formula, symmetry, theory, remark, result
AlLiRh2, Fm-3m, r2SCAN, -, G 77 GPa; elastic modulus (E) 200 GPa
AuBO2, R-3c, r2SCAN, -, V/N 14.4 Å^3/atom
C8K3N16Ti4, P-3m1, r2SCAN, the magnetic order is undecided, net magnetic moment μ 0.10 μ_B/atom
ClF6, Im-3m, r2SCAN, -, E_form -0.54 eV/atom
2H-NbTe2, P63/mmc, the RPA on formation and cohesion (on r2SCAN's orbitals), -, E_coh (RPA) 4.32 eV/atom; formation energy in the random phase approximation -0.53 eV/atom
AcFeGe2, Cmcm, r2SCAN, -, E_form -0.49 eV/atom
C6Mo4TcW, P-62m, r2SCAN, -, crystallographic density Dx 9.96 g/cm^3; cohesion energy 7.01 eV/atom; electronic DOS g(EF) 0.167 per eV per atom
BeFNO3, P2_12_12_1, r2SCAN+rVV10, -, net magnetic moment μ 0.00 μ_B/atom